First-principles data

AlGaS2Te (Pmm2), 2 + 2 superlattice by HSE06 → median energy of the optical transitions 6.622 eV
TiMo (No. 51), 2 + 2 superlattice by r2SCAN → density 7.351 g/cm³, mean distance to the nearest neighbour 2.600 Å, lattice constant a 8.008 Å, lattice constant b 2.600 Å, lattice constant c 9.361 Å, mean distance from Ti to its 11 nearest neighbours 2.862 Å
CrTi2HfN4 (Cm) by r2SCAN → density of states within about 0.4 eV of the Fermi level 0.333 states/eV per atom, spin polarisation near the Fermi level -17.74 %, largest spin moment on one atom 1.852 μB
AgScS₂ (No. 122) by PBEsol → mean electron effective mass 0.84 electron masses